DFT results

compound, space group, method, volume [Å³ per atom]
Ir3B2, Fdd2, GGA-PBEsol, 11.7
Ga4Nb2Ti, I4/mmm, GGA-PBEsol, 16.4